DFT results

r²SCAN run on magnesium atom replacing rhodium at the Σ3 [11̄0](112) symmetric tilt grain boundary in RhAl of CsCl type, Rh substitutional site, 1.4 Å off the boundary plane, 1 solute/0.87 nm² (remark: not checked against measurements) finished: solute binding energy relative to a substitutional site in bulk RhAl, negative if bound = -1.13 eV